DFT results

chalcopyrite copper gallium diselenide, neutral Cu-site vacancy, 32-atom host supercell, chemical potentials taken from the elemental phases by DFT (LDA) (remark: doubtful: it includes the strain energy of another functional's geometry) -> E<sub>form</sub> 0.42 eV
RbMg4ScAs4 (P2/m), neutral Sc-on-Mg antisite (7-fold site), 30-atom cell, from the pure elements by SevenNet-0 (machine-learned potential) -> E<sub>form</sub> -1.17 eV
rhombohedral Cd<sub>4</sub>RbAs<sub>3</sub> (R-3m, #166), neutral Cd-site vacancy (3-fold site), 32-atom host supercell, chemical potentials taken from the elemental phases by DFT-PBEsol -> E<sub>form</sub> 1.84 eV
trigonal Ga<sub>3</sub>As<sub>2</sub>Sb (P3m1, #156), neutral As antisite on the Sb site (site 2 of 2), 36-atom host supercell, chemical potentials taken from the elemental phases by DFT-PBE -> E<sub>form</sub> -0.48 eV
orthorhombic AlGa<sub>4</sub>P<sub>5</sub> (Imm2, #44), neutral P-site vacancy (next to 2 Al and 2 Ga), 30-atom host supercell, chemical potentials taken from the elemental phases by DFT-PBE -> E<sub>form</sub> 3.79 eV
NbTaPdS<sub>6</sub>, neutral S-site vacancy (site 5 of 6) in a sheet, 27-atom host supercell, chemical potentials taken from the elemental phases by DFT-PBE -> E<sub>form</sub> 1.39 eV
zinc-blende ZnS (F-43m), neutral Zn vacancy, 32-atom cell, S-rich by DFT-PBEsol -> E<sub>form</sub> 2.46 eV
tetragonal GaMg<sub>6</sub>LiO<sub>8</sub> (P4/mmm, #123), neutral O-site vacancy (next to 6 Mg), 32-atom host supercell, chemical potentials taken from the elemental phases by DFT-r2SCAN (remark: doubtful: it includes the strain energy of another functional's geometry) -> E<sub>form</sub> 7.48 eV
trigonal Al<sub>2</sub>Ga<sub>4</sub>As<sub>5</sub>Sb (P3m1, #156), neutral As self-interstitial, 36-atom host supercell, chemical potentials taken from the elemental phases by DFT (LDA) (remark: doubtful: it includes the strain energy of another functional's geometry) -> E<sub>form</sub> 1.65 eV
sinoite (disilicon dinitride oxide), neutral Cu in an interstitial position, 30-atom host supercell, chemical potentials taken from the elemental phases by DFT-PBEsol -> E<sub>form</sub> 4.08 eV
zinc aluminate spinel (Fd-3m, #227), neutral Al antisite on the Zn site, 28-atom host supercell, chemical potentials taken from the elemental phases by DFT-PBE -> E<sub>form</sub> -0.35 eV
CdZn2Te3 (Cm), neutral Cd vacancy (site 2 of 2), 36-atom cell, from the pure elements by RPBE (remark: doubtful: it includes the strain energy of another functional's geometry) -> E<sub>form</sub> 2.00 eV
rhombohedral AlGaO<sub>3</sub> (R-3, #148), neutral Al self-interstitial, 40-atom host supercell, chemical potentials taken from the elemental phases by DFT-PBE (remark: doubtful: it includes the strain energy of another functional's geometry) -> E<sub>form</sub> 6.37 eV
tetragonal Nb<sub>2</sub>TaK<sub>3</sub>O<sub>9</sub> (P4mm, #99), neutral O-site vacancy (site 5 of 6), 30-atom host supercell, chemical potentials taken from the elemental phases by DFT-PBE -> E<sub>form</sub> 6.01 eV
rhombohedral AlGaP<sub>2</sub> (R3m, #160), neutral Ga-site vacancy, 28-atom host supercell, chemical potentials taken from the elemental phases by DFT-PBEsol -> E<sub>form</sub> 3.10 eV
bcc tantalum, neutral vacancy, 32-atom host supercell, chemical potentials taken from the elemental phases by DFT-PBEsol -> E<sub>form</sub> 3.04 eV [experiment: Ta (Im-3m): vacancy formation energy 2.9 eV]
Ni4Al3Sn (Im-3m), neutral Al-on-Ni antisite, 32-atom cell, from the pure elements by DFT-PBEsol (remark: doubtful) -> E<sub>form</sub> 2.02 eV
rock-salt niobium carbide, neutral C-site vacancy, carbon-rich, 54 atoms/cell by MACE-MPA-0 (machine-learned potential) -> E<sub>form</sub> -0.16 eV
trigonal AlNbTiC (P-3m1, #164), neutral C-site vacancy (next to 6 Ti), 32-atom host supercell, chemical potentials taken from the elemental phases by PET-MAD-S 1.6 (machine-learned potential) -> E<sub>form</sub> 3.54 eV
Rh (Fm-3m), neutral Rh interstitial, 27-atom cell, from the pure elements by MACE-MPA-0 (machine-learned potential) -> E<sub>form</sub> 7.64 eV
Pb3Se2Te (Immm), neutral Te vacancy, 30-atom cell, from the pure elements by PET-OMAD-S (machine-learned potential) -> E<sub>form</sub> 1.79 eV
alpha-cristobalite silica (P4<sub>1</sub>2<sub>1</sub>2, #92), neutral O-site vacancy, oxygen-rich, 24 atoms/cell by DFT-PBE (remark: doubtful: it includes the strain energy of another functional's geometry) -> E<sub>form</sub> 4.84 eV
PdNiGe2 (Pmn21), neutral Ni interstitial, 32-atom cell, from the pure elements by DFT-PBE (remark: doubtful: it includes the strain energy of another functional's geometry) -> E<sub>form</sub> 0.95 eV
triclinic Sn<sub>4</sub>Ge<sub>5</sub>Si<sub>5</sub> (P1, #1), neutral Sn antisite on the Ge site (site 3 of 5), 28-atom host supercell, chemical potentials taken from the elemental phases by DFT-PBE (remark: doubtful: it includes the strain energy of another functional's geometry) -> E<sub>form</sub> 0.32 eV
hexagonal AlScCO (P6<sub>3</sub>mc, #186), neutral C-site vacancy, 32-atom host supercell, chemical potentials taken from the elemental phases by DFT-PBEsol -> E<sub>form</sub> 2.51 eV
SnGeSiN4 (Pm), neutral N vacancy (site 4 of 8), 28-atom cell, from the pure elements by PET-OMat-S (machine-learned potential) -> E<sub>form</sub> 4.41 eV
trigonal Si<sub>3</sub>Ge<sub>2</sub>Sn (P3m1, #156), neutral Ge antisite on the Si site (next to 1 Ge and 3 Sn), 24-atom host supercell, chemical potentials taken from the elemental phases by DFT-PBEsol -> E<sub>form</sub> -0.07 eV
sulvanite-type copper tantalum selenide, neutral Se-site vacancy, 32-atom host supercell, chemical potentials taken from the elemental phases by TPSS (remark: doubtful: it includes the strain energy of another functional's geometry) -> E<sub>form</sub> 3.69 eV
rhombohedral Ge<sub>3</sub>C (R3m, #160), neutral Ge-site vacancy (next to 1 C), germanium-rich, 28 atoms/cell by DFT-PBEsol (remark: doubtful: it includes the strain energy of another functional's geometry) -> E<sub>form</sub> 0.58 eV
triclinic AlIn<sub>6</sub>As<sub>7</sub> (P1, #1), neutral As-site vacancy (site 5 of 7), 28-atom host supercell, chemical potentials taken from the elemental phases by AM05 (remark: doubtful: it includes the strain energy of another functional's geometry) -> E<sub>form</sub> 2.39 eV
tetragonal WGeSi (I4mm, #107), neutral Si-site vacancy, 27-atom host supercell, chemical potentials taken from the elemental phases by MACE-MPA-0 (machine-learned potential) -> E<sub>form</sub> 1.27 eV
rhombohedral HfFe<sub>2</sub>SrO<sub>6</sub> (R3, #146), neutral Sr-site vacancy, 40-atom host supercell, chemical potentials taken from the elemental phases by DFT-PBE -> E<sub>form</sub> 6.35 eV